Nd2SnS5 (Pbam) / r²SCAN / energy given off on taking up O2 5.06 eV per molecule / mass that the first step takes up as O2 1.6 %
enargite (Cu3AsS4) / r²SCAN (remark: the crystal is unstable) / energy given off on taking up O2 3.51 eV per molecule
Li2PtS3 (C2/m) / r²SCAN (remark: the crystal is unstable) / energy given off on taking up O2 5.03 eV per molecule
Sm2SnS5 (Pbam, #55) / r²SCAN / energy given off on taking up O2 5.43 eV per molecule / mass that the first step takes up as O2 1.6 %
Bi4GeTe7 (P-3m1, #164) / r2SCAN+rVV10 (remark: the crystal is unstable) / energy given off on taking up O2 6.12 eV per molecule
Na5AuAs2 (R-3m) / r2SCAN+rVV10 / energy given off on taking up O2 6.75 eV per molecule / mass that the first step takes up as O2 10.4 %
HgPtSe3 (R-3, #148) / r2SCAN+rVV10 (remark: the crystal is unstable) / energy given off on taking up O2 2.59 eV per molecule
barium disulfide (C2/c, #15) / r²SCAN / energy given off on taking up O2 4.90 eV per molecule / mass that the first step takes up as O2 15.9 %
ErPd2Si (Pnma) / r²SCAN / energy given off on taking up O2 10.80 eV per molecule / mass that the first step takes up as O2 1.0 %
potassium tritelluride (Pmmn, #59) / r2SCAN+rVV10 (remark: the crystal is unstable) / energy given off on taking up O2 4.13 eV per molecule
Cs3NbS4 (Pnma, #62) / r2SCAN+rVV10 / energy given off on taking up O2 4.84 eV per molecule / mass that the first step takes up as O2 12.9 %
Na4Ra2SnAs4 (P63cm, #185) / r2SCAN+rVV10 (remark: the crystal is unstable) / energy given off on taking up O2 8.65 eV per molecule
monoclinic tungsten diphosphide / r²SCAN (remark: the crystal is unstable) / energy given off on taking up O2 6.05 eV per molecule
KNiPS4 (I4/mcm) / r²SCAN / energy given off on taking up O2 5.74 eV per molecule / mass that the first step takes up as O2 6.2 %
CdCN2 (R-3m), species: O2, start: crystal / r²SCAN / energy given off on taking up O2 4.97 eV per molecule / mass that the first step takes up as O2 31.5 %
K2NaGaP2 (Ibam, #72) / r2SCAN+rVV10 / energy given off on taking up O2 8.43 eV per molecule / mass that the first step takes up as O2 18.3 %
RbGaS3 (P21/c, #14) / r2SCAN+rVV10 (remark: the crystal is unstable) / energy given off on taking up O2 4.74 eV per molecule
CsGaS2-mC16 / r2SCAN+rVV10 (remark: the crystal is unstable) / energy given off on taking up O2 4.55 eV per molecule
ZnCo2S4 (Fd-3m, #227) / r²SCAN / energy given off on taking up O2 3.72 eV per molecule / mass that the first step takes up as O2 20.5 %
RbKIn2Se4 (P4/mcc) / r2SCAN+rVV10 / energy given off on taking up O2 3.69 eV per molecule / mass that the first step takes up as O2 7.2 %
Na2Te7 (R-3) / r2SCAN+rVV10 (remark: the crystal is unstable) / energy given off on taking up O2 5.12 eV per molecule
KLaTe4 (P4/nbm, #125) / r²SCAN / energy given off on taking up O2 6.65 eV per molecule / mass that the first step takes up as O2 1.4 %
NaBe13 (Fm-3c), species: O2 / r2SCAN+rVV10 / energy given off on taking up O2 12.09 eV per molecule / mass that the first step takes up as O2 148.4 %
SrReN3 (R3m) / r²SCAN (remark: the crystal is unstable) / energy given off on taking up O2 7.20 eV per molecule
BaCu2TiS4 (P2, #3) / r2SCAN+rVV10 (remark: the crystal is unstable) / energy given off on taking up O2 5.81 eV per molecule
Er2MgGe2 (P4/mbm, #127) / r²SCAN / energy given off on taking up O2 11.04 eV per molecule / mass that the first step takes up as O2 3.2 %
LiReN2 (P63/mmc, #194) / r²SCAN / energy given off on taking up O2 4.66 eV per molecule / mass that the first step takes up as O2 28.9 %
K5Pb3As3 (Pnma) / r2SCAN+rVV10 / energy given off on taking up O2 6.56 eV per molecule / mass that the first step takes up as O2 3.1 %
CsRh3Se5 (C2/m, #12) / r2SCAN+rVV10 / energy given off on taking up O2 3.78 eV per molecule / mass that the first step takes up as O2 1.1 %
Ag2CuAsS4 (Pmn21) / r²SCAN (remark: the crystal is unstable) / energy given off on taking up O2 4.57 eV per molecule
KInSn2S6 (Cmcm) / r2SCAN+rVV10 / energy given off on taking up O2 4.42 eV per molecule / mass that the first step takes up as O2 5.5 %
osmium ditelluride (Pnnm, #58) / r2SCAN+rVV10 / energy given off on taking up O2 3.17 eV per molecule / mass that the first step takes up as O2 21.6 %